Relaxed structures from a DFT study of interstitial O near the interface of nitrided SiO2 on Si(110)

They can include metastable forms and reference structures, such as a clean host or a free molecule. Learned potentials proposed many of the starting structures, and made any amorphous part.

A periodic cell (H4N8O69Si155), relaxed in r2SCAN:
236
Lattice="10.8886 0 0 0 11.5491 0 -0.726 -0.4287 31.4864" pbc="T T T"
Si 1.311 7.782 0.553
Si 2.553 5.671 0.67
Si 7.765 1.742 0.803
Si 7.983 5.495 0.929
Si 6.704 7.486 0.909
Si 6.565 11.302 0.917
Si 8.001 9.442 1.018
Si 2.768 9.542 0.965
Si 1.26 11.382 1.029
Si 2.379 1.913 1.086
Si 6.527 3.678 1.136
Si 1.099 3.875 1.069
Si 10.785 7.603 2.608
Si 9.319 1.781 2.673
Si 3.849 5.71 2.721
Si 9.354 5.709 2.818
Si 5.324 7.536 2.834
Si 3.817 1.775 2.949
Si 10.616 3.752 2.91
Si 3.979 9.47 2.928
Si 9.38 9.491 2.898
Si 5.235 11.424 2.86
Si 10.729 11.428 2.9
Si 5.131 3.734 2.964
Si 1.152 7.581 4.647
Si 7.984 1.81 4.658
Si 2.506 5.665 4.673
Si 6.637 11.436 4.747
Si 1.159 3.724 4.774
Si 6.62 3.744 4.774
Si 7.985 5.678 4.75
Si 6.624 7.575 4.781
Si 2.522 9.487 4.768
Si 7.985 9.495 4.792
Si 1.165 11.421 4.829
Si 2.504 1.793 4.864
Si 9.328 1.81 6.623
Si 3.879 5.653 6.616
Si 10.691 7.582 6.615
Si 3.906 1.806 6.738
Si 5.262 3.738 6.693
Si 10.694 3.732 6.688
Si 9.337 5.655 6.677
Si 5.241 7.577 6.677
Si 3.887 9.504 6.685
Si 9.326 9.499 6.716
Si 5.262 11.425 6.68
Si 10.677 11.424 6.719
Si 1.164 -0.117 8.626
Si 2.533 1.803 8.648
Si 7.968 1.804 8.565
Si 1.171 3.726 8.598
Si 6.614 3.734 8.607
Si 2.525 5.655 8.553
Si 7.976 5.658 8.605
Si 1.163 7.58 8.556
Si 6.603 7.574 8.601
Si 2.521 9.507 8.599
Si 7.964 9.497 8.634
Si 6.609 11.425 8.618
Si -0.198 -0.121 10.54
Si 9.332 1.801 10.496
Si -0.193 3.726 10.51
Si 5.243 3.732 10.516
Si 3.877 5.655 10.484
Si 9.337 5.656 10.532
Si -0.192 7.583 10.504
Si 5.237 7.58 10.512
Si 3.879 9.504 10.521
Si 5.246 -0.125 10.555
Si 3.89 1.802 10.571
Si 9.329 9.503 10.555
Si 7.96 1.793 12.415
Si 1.164 3.719 12.43
Si 6.61 3.722 12.421
Si 2.518 5.657 12.407
Si 1.158 7.584 12.44
Si 6.603 7.587 12.427
Si 2.527 9.509 12.447
Si 1.162 -0.121 12.461
Si 6.604 -0.123 12.492
Si 2.531 1.791 12.498
Si 7.959 5.662 12.453
Si 7.97 9.504 12.488
Si 9.292 1.772 14.349
Si -0.266 3.712 14.293
Si 5.224 3.705 14.313
Si 3.917 5.654 14.297
Si 5.256 7.601 14.346
Si -0.208 -0.123 14.372
Si 3.88 1.774 14.446
Si 9.313 5.659 14.385
Si -0.206 7.586 14.376
Si 3.912 9.535 14.355
Si 9.33 9.513 14.422
Si 5.293 -0.124 14.472
Si 2.493 5.619 16.144
Si 1.109 3.73 16.156
Si 6.584 3.685 16.201
Si 1.27 7.607 16.212
Si 6.683 7.628 16.221
Si 1.081 -0.138 16.337
Si 2.418 1.809 16.323
Si 7.949 1.785 16.291
Si 7.906 5.635 16.291
Si 2.55 9.563 16.254
Si 8.071 9.515 16.427
Si 6.61 -0.169 16.482
Si 3.93 5.629 17.951
Si 5.228 7.554 18.004
Si 5.229 3.707 18.09
Si -0.176 3.776 18.083
Si 9.406 5.701 18.076
Si -0.02 7.499 18.13
Si 9.314 1.871 18.195
Si 3.8 9.376 18.238
Si -0.263 -0.066 18.318
Si 3.739 1.783 18.257
Si 5.08 -0.1 18.364
Si 9.473 9.383 18.392
O 0.92 3.971 19.315
O 6.325 4.009 19.32
H 8.443 1.938 19.403
O 3.192 5.796 19.414
O 2.733 8.894 19.416
O 5.983 7.438 19.461
O 0.714 0.245 19.606
O 9.031 5.941 19.694
N 0.63 7.078 19.739
O 8.621 9.045 19.772
O 5.615 0.399 19.9
N 3.152 1.426 19.922
Si 1.825 8.064 20.498
Si 1.646 1.055 20.642
Si 10.263 6.334 20.72
Si 4.607 1.29 20.864
Si 1.019 3.914 20.94
Si 5.993 4.047 20.916
Si 3.428 5.671 21.013
Si 5.915 7.147 21.045
O 4.956 2.845 21.143
O 0.871 2.34 21.293
N 5.179 5.558 21.323
Si 8.559 8.48 21.301
O 1.089 9.243 21.344
O 2.49 4.42 21.45
N -0.259 4.886 21.597
N 2.787 7.153 21.647
O 7.407 7.375 21.561
O 7.333 3.588 21.722
O 9.836 7.56 21.699
O 5.102 8.315 21.83
O 1.984 0.112 21.898
O 8.407 9.788 22.215
O 4.656 0.658 22.346
O 8.273 0.94 22.318
Si 1.689 10.206 22.49
Si 3.766 8.111 22.721
Si 7.814 2.447 22.801
O 3.058 9.527 23.026
Si 8.104 11.064 23.137
Si 9.97 4.557 23.175
O 9.17 3.137 23.39
Si 5.547 0.732 23.699
O 6.495 2.095 23.741
O 8.921 5.694 23.657
O 0.637 10.364 23.669
O 6.581 11.03 23.694
O 0.443 4.566 24.067
O 4.164 7.466 24.147
O 9.097 10.981 24.404
O 6.717 6.925 24.605
O 4.507 0.583 24.938
Si -0.295 10.679 24.918
Si 8.148 6.237 24.985
Si 5.223 6.888 25.222
Si 0.91 5.295 25.423
O 0.819 6.932 25.381
O 4.811 5.375 25.552
O 9.073 7.384 25.645
O 0.21 0.465 25.695
O 2.349 4.685 25.847
H 7.887 5.132 25.913
O -0.193 9.398 25.911
Si -0.352 7.803 26.162
Si 4.248 -0.137 26.362
O -0.263 4.932 26.484
O 5.135 10.084 26.454
Si 3.81 4.663 26.583
O 5.121 7.583 26.686
O 2.722 10.961 26.727
O 4.582 3.251 26.812
O 7.684 9.885 27.109
Si -0.23 0.949 27.175
O 9.169 0.383 27.401
O -0.26 2.526 27.369
Si 5.406 8.92 27.52
O 4.747 0.807 27.558
Si -0.154 4.061 27.821
O -0.24 7.495 27.752
O 6.986 8.956 28.03
Si 4.832 2.306 28.103
O 3.622 5.345 28.055
Si 1.967 10.771 28.162
O 0.786 0.306 28.261
Si 8.422 10.806 28.257
O 1.457 9.273 28.445
O 1.279 4.309 28.487
O 9.597 4.553 28.855
O 4.557 9.015 28.906
O 6.203 2.343 28.967
Si 0.718 7.927 28.979
O 9.457 9.85 29.032
O 3.626 2.723 29.076
Si 2.38 5.306 29.114
O 1.851 6.815 29.247
O 7.431 0.008 29.291
O 2.999 11.067 29.389
O 8.627 2.369 29.743
Si 7.269 1.514 29.898
Si 3.941 9.941 30.099
Si 9.148 3.821 30.222
H 2.734 1.009 30.527
N -0.099 8.05 30.507
Si 3.439 3.139 30.625
Si 9.701 9.39 30.556
N 2.677 4.699 30.697
O 8.09 4.761 31.005
O 5.033 10.758 30.954
O -0.473 3.499 31.148
O 3.047 9.065 31.12
N 2.65 1.762 31.207
H 5.099 7.111 31.19
O 8.293 8.984 31.211
O 4.893 3.384 31.267
O -0.546 10.696 31.284

A periodic cell (H4N8O69Si155, charge +1, net moment 1 μB), relaxed in r2SCAN:
236
Lattice="10.8886 0 0 0 11.5491 0 -0.726 -0.4287 31.4864" pbc="T T T"
Si 1.36 7.742 0.511
Si 2.595 5.615 0.659
Si 7.778 1.735 0.877
Si 7.97 5.48 0.897
Si 6.673 7.463 0.902
Si 2.832 9.514 0.874
Si 6.559 11.311 0.902
Si 2.348 1.859 1.025
Si 7.977 9.41 0.999
Si 1.241 11.315 0.957
Si 1.098 3.859 1.058
Si 6.526 3.658 1.162
Si 10.802 7.592 2.575
Si 9.332 1.759 2.697
Si 3.851 5.692 2.725
Si 9.361 5.699 2.781
Si 5.316 7.519 2.833
Si 3.792 1.758 2.912
Si 10.624 3.729 2.907
Si 3.968 9.462 2.895
Si 9.365 9.473 2.883
Si 5.234 11.404 2.852
Si 10.741 11.388 2.868
Si 5.12 3.712 2.977
Si 1.139 7.576 4.63
Si 7.992 1.789 4.673
Si 2.501 5.654 4.667
Si 7.991 5.662 4.72
Si 2.521 9.47 4.743
Si 6.627 11.431 4.745
Si 2.501 1.776 4.845
Si 1.153 3.718 4.771
Si 6.621 3.731 4.771
Si 6.623 7.569 4.772
Si 7.985 9.484 4.783
Si 1.159 11.407 4.809
Si 9.322 1.805 6.635
Si 3.87 5.654 6.609
Si 10.687 7.573 6.603
Si 3.897 1.805 6.726
Si 5.259 3.73 6.689
Si 10.688 3.723 6.685
Si 9.325 5.655 6.663
Si 5.242 7.568 6.669
Si 3.88 9.5 6.669
Si 9.319 9.5 6.713
Si 5.256 11.416 6.677
Si 10.678 11.415 6.709
Si 2.519 5.654 8.549
Si 1.157 -0.113 8.622
Si 6.595 -0.118 8.62
Si 2.529 1.801 8.643
Si 7.962 1.801 8.574
Si 1.16 3.733 8.596
Si 6.602 3.74 8.607
Si 7.969 5.657 8.598
Si 1.15 7.586 8.551
Si 6.592 7.581 8.6
Si 2.519 9.502 8.589
Si 7.96 9.496 8.63
Si -0.202 -0.117 10.542
Si 9.32 1.814 10.505
Si -0.2 3.732 10.511
Si 5.235 3.737 10.519
Si 3.863 5.669 10.486
Si 9.323 5.668 10.532
Si -0.199 7.587 10.505
Si 5.231 7.584 10.515
Si 3.864 9.515 10.523
Si 5.236 -0.121 10.559
Si 3.876 1.816 10.575
Si 9.318 9.517 10.557
Si 7.951 1.804 12.426
Si 1.149 3.74 12.433
Si 6.595 3.741 12.428
Si 2.51 5.669 12.414
Si 1.143 7.604 12.448
Si 6.591 7.606 12.434
Si 1.147 -0.1 12.472
Si 6.588 -0.102 12.5
Si 2.521 1.804 12.509
Si 7.952 5.671 12.459
Si 2.517 9.521 12.453
Si 7.961 9.516 12.49
Si -0.277 3.728 14.299
Si 5.214 3.721 14.325
Si 3.903 5.681 14.309
Si -0.22 -0.102 14.387
Si 9.27 1.802 14.367
Si 9.294 5.685 14.403
Si -0.217 7.604 14.391
Si 5.251 7.619 14.359
Si 9.313 9.543 14.427
Si 3.9 9.562 14.363
Si 5.282 -0.102 14.483
Si 3.859 1.802 14.466
Si 6.558 3.718 16.22
Si 1.085 3.761 16.167
Si 2.477 5.64 16.153
Si 1.254 7.642 16.227
Si 6.676 7.665 16.233
Si 7.943 1.812 16.322
Si 7.901 5.654 16.318
Si 2.538 9.591 16.26
Si 1.053 -0.106 16.361
Si 2.404 1.825 16.354
Si 8.07 9.544 16.434
Si 6.587 -0.128 16.497
Si 3.887 5.689 17.978
Si 5.23 7.597 18.02
Si -0.177 3.806 18.109
Si 5.203 3.753 18.111
Si 9.394 5.745 18.114
Si 9.299 1.908 18.233
Si -0.005 7.524 18.165
Si 3.682 1.831 18.32
Si 3.771 9.419 18.253
Si 5.069 -0.065 18.39
Si -0.265 -0.036 18.366
Si 9.462 9.411 18.401
O 0.942 4.017 19.302
O 6.3 4.128 19.302
H 8.418 1.965 19.431
O 3.165 5.879 19.431
O 2.733 8.897 19.414
O 5.957 7.524 19.476
O 0.717 0.283 19.631
O 9.023 5.981 19.715
O 8.596 9.023 19.733
N 0.621 7.133 19.769
O 5.611 0.453 19.89
N 3.137 1.427 19.968
Si 1.821 8.119 20.548
Si 1.623 1.069 20.724
Si 10.244 6.395 20.764
Si 4.621 1.347 20.888
Si 1.033 3.968 20.941
Si 5.966 4.16 20.91
Si 3.409 5.753 21.044
O 4.966 2.913 21.08
Si 5.885 7.242 21.074
O 0.868 2.398 21.285
N 5.146 5.652 21.319
Si 8.526 8.565 21.314
O 1.086 9.321 21.324
O 2.507 4.463 21.436
N -0.237 4.939 21.587
O 7.381 7.45 21.571
O 7.301 3.79 21.723
N 2.776 7.215 21.703
O 9.806 7.64 21.707
O 5.058 8.411 21.826
O 1.888 0.147 22.001
O 7.987 1.105 22.002
O 8.327 9.942 22.083
O 4.652 0.738 22.359
Si 1.588 10.218 22.586
Si 7.749 2.556 22.717
Si 3.769 8.192 22.796
Si 8.104 -0.266 22.964
O 3.004 9.575 23.076
Si 10.016 4.519 23.163
O 9.163 3.129 23.282
Si 5.562 0.846 23.716
O 6.464 2.241 23.72
O 9.03 5.689 23.666
O 0.505 10.197 23.709
O 6.634 11.186 23.688
O 9.341 0.059 23.904
O 0.515 4.416 24.007
O 4.288 7.589 24.205
O 6.809 6.859 24.571
O 4.48 0.711 24.924
Si 10.308 10.501 24.907
Si 8.226 6.171 25.003
O 8.819 9.797 25.031
Si 5.358 6.975 25.274
Si 0.975 5.084 25.405
O 0.9 6.71 25.4
O 4.8 5.517 25.646
O -0.014 0.23 25.812
O 2.426 4.482 25.828
O 9.174 7.221 25.762
H 7.912 5.012 25.85
O 0.059 9.226 25.941
Si -0.216 7.675 26.168
Si 4.173 -0.068 26.311
O 4.954 10.088 26.285
O -0.21 4.641 26.421
Si 3.863 4.639 26.593
O 5.519 7.706 26.724
O 2.642 11.116 26.739
O 4.746 3.291 26.848
Si -0.443 0.721 27.259
Si 5.598 9.154 27.423
O 8.92 0.197 27.498
O 4.814 0.786 27.525
O -0.375 2.309 27.525
O 7.103 9.654 27.699
Si -0.177 3.871 27.818
O -0.104 7.309 27.765
Si 4.923 2.276 28.096
O 3.578 5.291 28.061
Si 1.899 10.721 28.137
O 0.592 0.076 28.352
Si 8.19 10.618 28.375
O 1.238 4.201 28.523
O 1.574 9.164 28.453
O 9.56 4.464 28.802
O 4.774 9.194 28.857
O 6.269 2.262 29.009
Si 0.797 7.837 28.973
O 9.336 9.652 28.998
O 3.692 2.672 29.059
Si 2.352 5.205 29.12
O 1.891 6.722 29.372
O 2.961 11.063 29.353
O 7.456 -0.09 29.568
O 8.672 2.305 29.871
Si 7.305 1.465 29.99
Si 3.991 10.002 30.029
Si 9.132 3.813 30.206
H 2.68 0.943 30.465
N -0.071 7.982 30.492
Si 9.683 9.275 30.516
Si 3.458 3.052 30.604
N 2.695 4.603 30.707
O 8.044 4.752 30.964
O 4.983 10.868 30.976
O 3.141 9.06 31.063
N 2.619 1.692 31.156
O -0.482 3.62 31.166
H 5.056 7.069 31.195
O 8.307 8.848 31.24
O -0.582 10.6 31.243
O 4.894 3.265 31.297

A periodic cell (H4N8O69Si155), relaxed in HSE06:
236
Lattice="10.8886 0 0 0 11.5491 0 -0.726 -0.4287 31.4864" pbc="T T T"
Si 1.347 7.751 0.572
Si 2.428 5.579 0.674
Si 8.035 5.469 0.925
Si 6.73 7.438 0.925
Si 2.881 9.49 0.887
Si 2.425 1.862 1.016
Si 0.988 3.713 0.994
Si 1.332 11.319 1.019
Si 6.569 11.267 1.029
Si 8.004 9.409 1.052
Si 7.698 1.742 1.18
Si 6.518 3.726 1.321
Si 10.826 7.59 2.638
Si 3.744 5.683 2.747
Si 9.383 1.734 2.829
Si 9.405 5.68 2.814
Si 5.298 7.476 2.823
Si 3.815 1.76 2.934
Si 10.652 3.714 2.946
Si 3.98 9.427 2.924
Si 9.409 9.467 2.913
Si 5.214 11.39 2.927
Si 10.8 11.38 2.921
Si 5.063 3.76 3.066
Si 7.983 1.778 4.741
Si 2.489 5.659 4.732
Si 8.005 5.652 4.739
Si 1.144 7.569 4.694
Si 1.177 3.704 4.806
Si 6.625 3.728 4.814
Si 6.62 7.532 4.765
Si 2.538 9.45 4.78
Si 7.985 9.46 4.79
Si 6.641 11.403 4.787
Si 2.513 1.769 4.862
Si 1.194 11.384 4.859
Si 3.892 5.636 6.64
Si 10.68 7.566 6.641
Si 3.92 1.785 6.733
Si 9.331 1.787 6.677
Si 5.271 3.72 6.724
Si 10.693 3.709 6.702
Si 9.339 5.633 6.679
Si 5.26 7.551 6.68
Si 3.905 9.473 6.69
Si 9.316 9.478 6.723
Si 5.266 11.398 6.705
Si 10.677 11.397 6.728
Si 2.537 1.783 8.637
Si 7.97 1.784 8.6
Si 1.177 3.708 8.601
Si 6.621 3.716 8.63
Si 2.527 5.638 8.561
Si 7.981 5.638 8.607
Si 1.165 7.561 8.565
Si 6.614 7.554 8.601
Si 2.527 9.484 8.594
Si 7.964 9.482 8.64
Si 1.171 11.409 8.625
Si 6.611 11.407 8.636
Si -0.191 -0.139 10.536
Si 9.342 1.784 10.509
Si -0.186 3.709 10.509
Si 5.242 3.717 10.523
Si 3.88 5.64 10.485
Si 9.345 5.638 10.527
Si -0.189 7.566 10.504
Si 5.239 7.563 10.5
Si 3.882 9.486 10.513
Si 9.337 9.488 10.55
Si 5.243 -0.141 10.557
Si 3.891 1.786 10.56
Si 7.962 1.779 12.413
Si 1.169 3.706 12.421
Si 6.616 3.708 12.417
Si 2.519 5.645 12.399
Si 7.963 5.647 12.44
Si 1.161 7.571 12.434
Si 6.61 7.573 12.405
Si 2.528 9.495 12.433
Si 1.169 -0.135 12.45
Si 6.608 -0.137 12.482
Si 2.534 1.778 12.484
Si 7.972 9.491 12.472
Si 9.296 1.76 14.337
Si -0.266 3.701 14.275
Si 5.227 3.695 14.3
Si 3.923 5.644 14.278
Si 5.259 7.591 14.313
Si 3.918 9.524 14.328
Si -0.205 -0.136 14.352
Si 3.886 1.763 14.424
Si 9.316 5.647 14.369
Si -0.206 7.575 14.362
Si 9.335 9.502 14.398
Si 5.296 -0.135 14.452
Si 1.113 3.719 16.13
Si 2.493 5.607 16.115
Si 6.584 3.678 16.185
Si 1.277 7.596 16.186
Si 6.69 7.623 16.173
Si 2.558 9.55 16.223
Si 1.09 -0.152 16.308
Si 2.417 1.796 16.287
Si 7.947 1.779 16.267
Si 7.906 5.63 16.267
Si 8.074 9.509 16.393
Si 6.614 -0.176 16.451
Si 3.931 5.618 17.916
Si 5.236 7.535 17.947
Si -0.178 3.777 18.049
Si 9.413 5.702 18.045
Si 5.221 3.688 18.066
Si -0.013 7.495 18.102
Si 3.732 1.763 18.219
Si 9.319 1.868 18.158
Si 3.813 9.362 18.2
Si -0.26 -0.065 18.277
Si 5.08 -0.109 18.318
Si 9.481 9.381 18.346
O 0.899 3.999 19.289
O 6.31 3.98 19.3
H 8.46 1.922 19.373
O 3.201 5.814 19.376
O 6.025 7.381 19.378
O 2.736 8.889 19.365
O 0.698 0.267 19.569
O 9.054 5.923 19.665
N 0.635 7.08 19.709
O 8.622 9.045 19.717
O 5.618 0.407 19.841
N 3.146 1.398 19.88
Si 1.831 8.072 20.454
Si 1.631 1.071 20.605
Si 10.27 6.339 20.695
Si 4.605 1.28 20.813
Si 1.021 3.939 20.909
Si 5.97 4.031 20.891
Si 3.432 5.693 20.975
Si 5.932 7.131 20.963
O 4.923 2.838 21.109
O 0.878 2.367 21.247
Si 8.555 8.484 21.242
N 5.178 5.559 21.278
O 1.089 9.26 21.282
O 2.489 4.449 21.412
O 7.413 7.37 21.499
N -0.245 4.904 21.594
N 2.803 7.178 21.608
O 7.293 3.57 21.715
O 9.834 7.577 21.652
O 5.117 8.333 21.686
O 1.913 0.149 21.886
O 8.386 9.799 22.14
O 4.683 0.625 22.279
O 8.273 0.948 22.31
Si 1.686 10.217 22.43
Si 3.807 8.176 22.616
Si 7.795 2.445 22.796
O 3.106 9.598 22.875
Si 8.113 11.055 23.092
Si 9.983 4.563 23.169
O 9.144 3.162 23.372
O 8.954 5.723 23.634
Si 5.538 0.688 23.652
O 6.474 2.06 23.726
O 0.683 10.273 23.658
O 6.597 11.007 23.671
O 0.442 4.552 24.081
O 4.24 7.649 24.074
O 9.13 10.933 24.333
O 6.765 7.035 24.494
O 4.445 0.481 24.832
Si 8.123 6.253 24.924
Si -0.276 10.622 24.877
Si 5.329 7.261 25.196
Si 0.932 5.259 25.445
O 0.749 6.881 25.426
O 0.245 0.409 25.645
O 9.029 7.34 25.691
O 2.454 4.84 25.794
H 7.78 5.123 25.796
O 4.856 5.874 25.813
O -0.224 9.351 25.887
Si -0.399 7.769 26.186
Si 4.089 -0.002 26.334
O 5.405 8.29 26.438
O -0.14 4.738 26.54
Si 3.85 4.962 26.631
O 2.81 10.569 26.644
O 4.698 3.594 26.786
O 5.4 10.838 26.923
Si -0.203 0.757 27.163
O 3.78 1.286 27.23
O 9.225 0.05 27.279
O -0.27 2.322 27.504
Si 5.805 9.404 27.523
O 7.418 9.49 27.643
O -0.326 7.485 27.776
Si 4.631 2.454 27.916
Si -0.009 3.872 27.881
O 3.572 5.548 28.12
Si 2.058 10.536 28.105
O 0.869 0.07 28.164
Si 8.426 10.594 28.256
O 1.481 4.051 28.439
O 6.024 1.945 28.526
O 1.543 9.067 28.506
O 9.921 4.543 29.004
Si 0.637 7.818 29.024
O 5.047 9.166 28.967
O 3.787 3.028 29.131
O 9.531 9.762 29.068
O 7.571 0 29.219
O 8.393 2.64 29.203
Si 2.375 5.194 29.164
O 1.599 6.582 29.336
O 3.133 10.929 29.274
Si 7.252 1.549 29.489
Si 9.093 3.756 30.147
Si 4.142 9.946 30.091
H 2.804 1.002 30.444
N -0.132 8 30.572
Si 9.702 9.35 30.61
Si 3.514 3.158 30.701
N 2.68 4.671 30.779
O 8.095 4.737 30.972
O 5.067 10.864 31.046
O 7.194 1.641 31.08
N 2.69 1.74 31.131
O 3.227 9.028 31.083
O 10.122 3.08 31.198
H 5.163 7.06 31.184
O 8.257 9.001 31.216
O -0.538 10.646 31.336
O 4.937 3.324 31.41

A periodic cell (H4N8O69Si155, charge +1, net moment 1 μB), relaxed in HSE06:
236
Lattice="10.8886 0 0 0 11.5491 0 -0.726 -0.4287 31.4864" pbc="T T T"
Si 1.348 7.75 0.56
Si 2.426 5.577 0.664
Si 8.038 5.469 0.918
Si 6.728 7.437 0.918
Si 2.883 9.487 0.877
Si 2.426 1.861 1.006
Si 0.986 3.711 0.985
Si 8.004 9.406 1.044
Si 1.332 11.317 1.012
Si 6.571 11.266 1.02
Si 7.7 1.74 1.167
Si 6.522 3.726 1.319
Si -0.06 7.587 2.628
Si 3.743 5.68 2.738
Si 9.381 1.733 2.823
Si 9.408 5.68 2.808
Si 5.298 7.471 2.814
Si 3.814 1.759 2.927
Si 10.653 3.709 2.94
Si 3.979 9.425 2.918
Si 9.41 9.466 2.907
Si 5.215 11.385 2.921
Si 10.802 11.377 2.915
Si 5.064 3.756 3.063
Si 7.986 1.772 4.737
Si 8.007 5.646 4.73
Si 2.491 5.652 4.724
Si 1.143 7.567 4.685
Si 1.176 3.702 4.8
Si 6.625 3.725 4.809
Si 6.619 7.53 4.757
Si 2.539 9.444 4.772
Si 7.987 9.455 4.782
Si 6.639 11.402 4.782
Si 2.515 1.762 4.856
Si 1.193 11.382 4.854
Si 3.889 5.634 6.635
Si 10.682 7.557 6.633
Si 3.918 1.783 6.73
Si 9.33 1.783 6.673
Si 5.272 3.713 6.72
Si 10.694 3.701 6.697
Si 9.336 5.631 6.673
Si 5.261 7.544 6.672
Si 3.902 9.471 6.685
Si 9.315 9.476 6.718
Si 5.267 11.391 6.7
Si 10.68 11.389 6.725
Si 2.539 1.775 8.636
Si 7.972 1.776 8.598
Si 1.174 3.707 8.598
Si 6.618 3.714 8.627
Si 2.528 5.63 8.558
Si 7.982 5.63 8.603
Si 1.161 7.56 8.561
Si 6.611 7.553 8.596
Si 2.529 9.475 8.591
Si 7.966 9.473 8.636
Si 1.169 11.407 8.624
Si 6.608 11.406 8.634
Si 9.338 1.784 10.51
Si -0.186 3.702 10.508
Si 5.244 3.708 10.524
Si 3.877 5.639 10.484
Si 9.34 5.637 10.526
Si -0.188 7.558 10.504
Si 5.242 7.554 10.5
Si 3.879 9.484 10.515
Si -0.19 11.402 10.537
Si 3.888 1.785 10.562
Si 9.333 9.487 10.55
Si 5.245 11.398 10.558
Si 7.964 1.771 12.417
Si 1.166 3.706 12.422
Si 6.612 3.707 12.421
Si 2.52 5.637 12.401
Si 7.965 5.639 12.443
Si 1.158 7.57 12.436
Si 6.608 7.572 12.408
Si 2.529 9.487 12.435
Si 1.166 -0.135 12.454
Si 6.605 -0.137 12.486
Si 2.534 1.772 12.488
Si 7.973 9.483 12.475
Si 9.293 1.76 14.343
Si -0.264 3.694 14.28
Si 5.227 3.689 14.307
Si 3.919 5.644 14.283
Si 5.26 7.585 14.318
Si 3.916 9.524 14.332
Si -0.204 -0.141 14.358
Si 3.881 1.763 14.43
Si 9.313 5.647 14.376
Si -0.203 7.568 14.368
Si 9.332 9.503 14.403
Si 5.296 -0.139 14.457
Si 1.11 3.719 16.138
Si 2.493 5.601 16.121
Si 6.582 3.678 16.192
Si 1.276 7.597 16.194
Si 6.689 7.625 16.178
Si 2.559 9.547 16.227
Si 1.086 -0.152 16.315
Si 2.418 1.791 16.297
Si 7.949 1.776 16.276
Si 7.906 5.625 16.274
Si 8.076 9.506 16.399
Si 6.61 -0.174 16.457
Si 3.928 5.619 17.925
Si 5.239 7.534 17.956
Si 5.227 3.688 18.078
Si -0.177 3.775 18.061
Si 9.411 5.704 18.055
Si -0.011 7.493 18.112
Si 3.729 1.769 18.232
Si 9.316 1.869 18.17
Si 3.809 9.364 18.206
Si -0.261 -0.067 18.288
Si 5.082 -0.109 18.329
Si 9.479 9.381 18.356
O 0.899 4.005 19.294
O 6.314 3.987 19.304
H 8.455 1.919 19.382
O 3.2 5.81 19.381
O 6.026 7.385 19.382
O 2.732 8.883 19.361
O 0.702 0.27 19.569
O 9.053 5.923 19.67
N 0.633 7.081 19.715
O 8.621 9.04 19.719
O 5.62 0.416 19.841
N 3.147 1.396 19.884
Si 1.829 8.074 20.463
Si 1.631 1.072 20.613
Si 10.268 6.34 20.705
Si 4.607 1.284 20.822
Si 1.02 3.943 20.918
Si 5.973 4.036 20.899
Si 3.432 5.694 20.983
Si 5.932 7.136 20.971
O 4.921 2.845 21.103
O 0.877 2.369 21.246
N 5.179 5.563 21.28
Si 8.554 8.488 21.252
O 1.091 9.267 21.28
O 2.489 4.449 21.416
O 7.413 7.372 21.502
N -0.247 4.905 21.598
N 2.802 7.18 21.61
O 7.293 3.57 21.719
O 9.835 7.581 21.656
O 5.114 8.338 21.684
O 1.915 0.151 21.891
O 8.386 9.807 22.138
O 4.686 0.628 22.283
O 8.274 0.951 22.315
Si 1.685 10.219 22.437
Si 3.807 8.179 22.621
Si 7.796 2.447 22.805
O 3.106 9.599 22.878
Si 8.114 11.059 23.099
Si 9.983 4.566 23.179
O 9.145 3.164 23.378
O 8.954 5.726 23.635
Si 5.539 0.69 23.66
O 6.473 2.063 23.731
O 0.678 10.272 23.66
O 6.597 11.009 23.674
O 0.447 4.557 24.082
O 4.24 7.642 24.071
O 9.129 10.933 24.337
O 6.768 7.043 24.491
O 4.442 0.481 24.833
Si 8.125 6.261 24.927
Si -0.275 10.625 24.882
Si 5.333 7.266 25.196
Si 0.939 5.267 25.444
O 0.753 6.888 25.422
O 0.246 0.415 25.644
O 9.034 7.351 25.685
O 2.461 4.85 25.791
H 7.782 5.133 25.802
O 4.868 5.882 25.822
O -0.219 9.357 25.895
Si -0.395 7.774 26.184
Si 4.085 0.003 26.336
O 5.402 8.307 26.428
O -0.133 4.745 26.54
Si 3.857 4.968 26.63
O 2.809 10.57 26.644
O 4.702 3.598 26.783
O 5.398 10.851 26.933
Si -0.202 0.762 27.162
O 3.77 1.294 27.226
O 9.224 0.058 27.277
O -0.269 2.327 27.505
Si 5.805 9.412 27.519
O 7.418 9.498 27.64
O -0.322 7.483 27.774
Si 4.632 2.456 27.908
Si -0.004 3.876 27.879
O 3.576 5.551 28.12
Si 2.055 10.538 28.103
O 0.867 0.071 28.165
Si 8.427 10.599 28.252
O 1.487 4.051 28.439
O 6.025 1.936 28.514
O 1.545 9.069 28.51
O 9.929 4.546 29.006
Si 0.64 7.818 29.019
O 5.049 9.166 28.964
O 3.798 3.031 29.131
O 9.533 9.762 29.063
O 7.581 0.002 29.227
O 8.39 2.648 29.198
Si 2.378 5.197 29.159
O 1.6 6.582 29.343
O 3.13 10.932 29.275
Si 7.252 1.551 29.479
Si 9.093 3.759 30.14
Si 4.143 9.947 30.084
H 2.805 1.004 30.436
N -0.133 8 30.569
Si 9.701 9.349 30.603
Si 3.517 3.161 30.696
N 2.681 4.671 30.776
O 8.099 4.742 30.97
O 5.067 10.863 31.043
N 2.696 1.74 31.127
O 7.184 1.654 31.072
O 3.233 9.028 31.082
O 10.114 3.077 31.198
H 5.159 7.055 31.179
O 8.257 8.998 31.212
O -0.542 10.643 31.338
O 4.935 3.332 31.417
